Simulation summary

GGA-PBEsol predicts that the (0001) surface of hcp Li in P6₃/mmc (slab thickness = 20.0 Å) has a surface energy γ of 0.52 J/m^2.

GGA-PBEsol predicts that neutral Si on the C site (site 3 of 8) in SnSi₇C₈ in Pm (supercell size: 32 atoms) has a calculated largest E_g near the Fermi energy of 0.721 eV and a calculated HOMO-LUMO energy gap ΔE_HL of 0.721 eV.